Simulation summary

| Compound | Case | Theory | Remark | N_s↑ − N_s↓ in the atom's PAW sphere [electrons] | l = 1 projected spin population in the atom's PAW augmentation sphere [electrons] | l = 2 spin population in the atom's PAW augmentation sphere [electrons] |
|---|---|---|---|---|---|---|
| amorphous InGaZnO4 generated with a cooling rate of 270 K/ps | In atom (neighbours O at 2.11, 2.13, 2.16, 2.17, 2.30 and 2.35 Å; nearest metal Zn at 3.06 Å; 4.73 Å from the defect) at an O vacancy holding one H (charge 0; as H on metal; the missing O was bonded to 2 In and 1 Ga; nearest metals Ga at 1.7 Å, In at 2.3 Å, In at 3.3 Å, Ga at 3.5 Å and Zn at 3.7 Å) | HSE06 on r²SCAN geometries | a learned potential made the glass; this form is never the stable one in HSE06 | 0.002 | 0.001 | 0.000 |